DFT results

Cu3Ga3S2O4 (space group P-1) was studied in r2SCAN, where its calculated band gap equals 1.58 eV.